First-principles data

formula; symmetry; method; result
Ag₂BaSiSe₂S₂; C2, No. 5; r²SCAN+rVV10; "first moment of the normalized silver partial phonon density of states 71 1/cm; first moment of the normalized barium partial phonon density of states 81 1/cm; first moment of the normalized silicon partial phonon density of states 376 1/cm; first moment of the normalized selenium partial phonon density of states 145 1/cm; first moment of the normalized sulfur partial phonon density of states 233 1/cm"
orthorhombic Sr₂Ge; Pnma, No. 62; r²SCAN; "first moment of the normalized strontium partial phonon density of states 97 1/cm; first moment of the normalized germanium partial phonon density of states 113 1/cm"
KHSeO₃; P1̄, No. 2; r²SCAN; "first moment of the normalized potassium partial phonon density of states 119 1/cm; first moment of the normalized hydrogen partial phonon density of states 1618 1/cm; first moment of the normalized selenium partial phonon density of states 239 1/cm; first moment of the normalized oxygen partial phonon density of states 399 1/cm"
Ti₂PdS₆; P1̄, No. 2; r²SCAN+rVV10; "first moment of the normalized palladium partial phonon density of states 146 1/cm; first moment of the normalized titanium partial phonon density of states 250 1/cm; first moment of the normalized sulfur partial phonon density of states 262 1/cm"
LiSi₂N₃; Cmc2₁, No. 36; r²SCAN; "first moment of the normalized lithium partial phonon density of states 385 1/cm; first moment of the normalized silicon partial phonon density of states 539 1/cm; first moment of the normalized nitrogen partial phonon density of states 658 1/cm"
SnAl₂Te; I4̄2d, No. 122; r²SCAN+rVV10; "first moment of the normalized aluminum partial phonon density of states 256 1/cm; first moment of the normalized tin partial phonon density of states 117 1/cm; first moment of the normalized tellurium partial phonon density of states 103 1/cm"
SnPdSe₃; C2/m, No. 12; r²SCAN+rVV10; "first moment of the normalized palladium partial phonon density of states 144 1/cm; first moment of the normalized tin partial phonon density of states 142 1/cm; first moment of the normalized selenium partial phonon density of states 151 1/cm"
InMoO4; P21/c; r²SCAN+U; "first moment of the normalized indium partial phonon density of states 166 1/cm; first moment of the normalized molybdenum partial phonon density of states 255 1/cm; first moment of the normalized oxygen partial phonon density of states 439 1/cm"
CrBiSbO₆; P4₂nm, No. 102; r²SCAN+U; "first moment of the normalized bismuth partial phonon density of states 128 1/cm; first moment of the normalized chromium partial phonon density of states 294 1/cm; first moment of the normalized antimony partial phonon density of states 225 1/cm; first moment of the normalized oxygen partial phonon density of states 417 1/cm"
SrB₂C₂; I4/mcm, No. 140; r²SCAN; "first moment of the normalized strontium partial phonon density of states 142 1/cm; first moment of the normalized boron partial phonon density of states 735 1/cm; first moment of the normalized carbon partial phonon density of states 674 1/cm"
ZrCrAgS₄; Imma, No. 74; r²SCAN; "first moment of the normalized silver partial phonon density of states 87 1/cm; first moment of the normalized chromium partial phonon density of states 212 1/cm; first moment of the normalized zirconium partial phonon density of states 135 1/cm; first moment of the normalized sulfur partial phonon density of states 257 1/cm"
BaRuSbO6; P312; r²SCAN; "first moment of the normalized barium partial phonon density of states 91 1/cm; first moment of the normalized ruthenium partial phonon density of states 265 1/cm; first moment of the normalized antimony partial phonon density of states 225 1/cm; first moment of the normalized oxygen partial phonon density of states 443 1/cm"
ZnCdMg₂O₄; I4̄2m, No. 121; r²SCAN; "first moment of the normalized magnesium partial phonon density of states 351 1/cm; first moment of the normalized cadmium partial phonon density of states 127 1/cm; first moment of the normalized zinc partial phonon density of states 183 1/cm; first moment of the normalized oxygen partial phonon density of states 437 1/cm"
Lu₄Ca₃O₉; R3, No. 146; r²SCAN; "first moment of the normalized calcium partial phonon density of states 214 1/cm; first moment of the normalized lutetium partial phonon density of states 143 1/cm; first moment of the normalized oxygen partial phonon density of states 386 1/cm"
Hg₂AgRb₂Cl₈; C2/m, No. 12; r²SCAN+rVV10; "first moment of the normalized rubidium partial phonon density of states 73 1/cm; first moment of the normalized silver partial phonon density of states 118 1/cm; first moment of the normalized mercury partial phonon density of states 66 1/cm; first moment of the normalized chlorine partial phonon density of states 155 1/cm"
MnBiSe₂I; C2/m, No. 12; r²SCAN+rVV10; "first moment of the normalized bismuth partial phonon density of states 74 1/cm; first moment of the normalized manganese partial phonon density of states 125 1/cm; first moment of the normalized selenium partial phonon density of states 135 1/cm; first moment of the normalized iodine partial phonon density of states 80 1/cm"
Sm₂CoS₂O₁₄Te₂; P1̄, No. 2; r²SCAN+U; "first moment of the normalized samarium partial phonon density of states 136 1/cm; first moment of the normalized cobalt partial phonon density of states 214 1/cm; first moment of the normalized tellurium partial phonon density of states 185 1/cm; first moment of the normalized sulfur partial phonon density of states 685 1/cm; first moment of the normalized oxygen partial phonon density of states 474 1/cm"
SrBr₂·H₂O; Pnma, No. 62; r²SCAN; "first moment of the normalized strontium partial phonon density of states 98 1/cm; first moment of the normalized oxygen partial phonon density of states 394 1/cm; first moment of the normalized hydrogen partial phonon density of states 1625 1/cm; first moment of the normalized bromine partial phonon density of states 89 1/cm"
Sr2AgRuO6; R3; r²SCAN; "first moment of the normalized silver partial phonon density of states 143 1/cm; first moment of the normalized strontium partial phonon density of states 121 1/cm; first moment of the normalized ruthenium partial phonon density of states 228 1/cm; first moment of the normalized oxygen partial phonon density of states 349 1/cm"
CrInZnS₄; Imma, No. 74; r²SCAN; "first moment of the normalized zinc partial phonon density of states 139 1/cm; first moment of the normalized indium partial phonon density of states 126 1/cm; first moment of the normalized chromium partial phonon density of states 224 1/cm; first moment of the normalized sulfur partial phonon density of states 263 1/cm"
GeP; R3m, No. 160; r²SCAN+rVV10; "average phonon frequency ⟨ω⟩ 242 1/cm; Debye temp. (from avg. phonon frequency) 464 K; maximum phonon gap width Δω_max 84 1/cm; zero-point vibrational energy 45.0 meV atom⁻¹; mass-specific isochoric heat capacity at 298 K 0.421 J/g·K"
BiMgO3; R3; r²SCAN; "first moment of the normalized bismuth partial phonon density of states 130 1/cm; first moment of the normalized magnesium partial phonon density of states 290 1/cm; first moment of the normalized oxygen partial phonon density of states 386 1/cm"
Ca3Al2(SeO3)6; R-3c; r²SCAN; "first moment of the normalized calcium partial phonon density of states 197 1/cm; first moment of the normalized aluminum partial phonon density of states 399 1/cm; first moment of the normalized selenium partial phonon density of states 263 1/cm; first moment of the normalized oxygen partial phonon density of states 453 1/cm"
Rb₂PO₃F; Pnma, No. 62; r²SCAN; "first moment of the normalized rubidium partial phonon density of states 81 1/cm; first moment of the normalized phosphorus partial phonon density of states 623 1/cm; first moment of the normalized oxygen partial phonon density of states 459 1/cm; first moment of the normalized fluorine partial phonon density of states 300 1/cm"
Mn₃NiCu₂O₈; R3̄m, No. 166; r²SCAN+U; "first moment of the normalized copper partial phonon density of states 152 1/cm; first moment of the normalized nickel partial phonon density of states 238 1/cm; first moment of the normalized manganese partial phonon density of states 314 1/cm; first moment of the normalized oxygen partial phonon density of states 433 1/cm"
Ca₆CoC₂N₇; P2₁2₁2, No. 18; r²SCAN; "first moment of the normalized calcium partial phonon density of states 210 1/cm; first moment of the normalized cobalt partial phonon density of states 209 1/cm; first moment of the normalized carbon partial phonon density of states 862 1/cm; first moment of the normalized nitrogen partial phonon density of states 484 1/cm"
Cr₄MgCu₂S₈; R3̄m, No. 166; r²SCAN; "average phonon frequency ⟨ω⟩ 238 1/cm; Debye temp. (from avg. phonon frequency) 456 K; maximum phonon gap width Δω_max 0 1/cm; zero-point vibrational energy 44.2 meV atom⁻¹; mass-specific isochoric heat capacity at 298 K 0.538 J/g·K"
Sr₃Si₂As₄; C2/c, No. 15; r²SCAN+rVV10; "first moment of the normalized strontium partial phonon density of states 111 1/cm; first moment of the normalized silicon partial phonon density of states 323 1/cm; first moment of the normalized arsenic partial phonon density of states 149 1/cm"
C₄H₁₄O₆P₂Sn; P2₁/c, No. 14; r²SCAN+rVV10; "first moment of the normalized tin partial phonon density of states 156 1/cm; first moment of the normalized hydrogen partial phonon density of states 1591 1/cm; first moment of the normalized carbon partial phonon density of states 677 1/cm; first moment of the normalized phosphorus partial phonon density of states 574 1/cm; first moment of the normalized oxygen partial phonon density of states 486 1/cm"
PtMnSrO₆; P312, No. 149; r²SCAN; "average phonon frequency ⟨ω⟩ 362 1/cm; Debye temp. (from avg. phonon frequency) 695 K; maximum phonon gap width Δω_max 65 1/cm; zero-point vibrational energy 67.4 meV atom⁻¹; mass-specific isochoric heat capacity at 298 K 0.391 J/g·K"
Al₂SbAs; I4̄2d, No. 122; r²SCAN+rVV10; "first moment of the normalized aluminum partial phonon density of states 290 1/cm; first moment of the normalized antimony partial phonon density of states 125 1/cm; first moment of the normalized arsenic partial phonon density of states 171 1/cm"
RuTe₂; Pa3̄, No. 205; r²SCAN; "first moment of the normalized ruthenium partial phonon density of states 189 1/cm; first moment of the normalized tellurium partial phonon density of states 152 1/cm"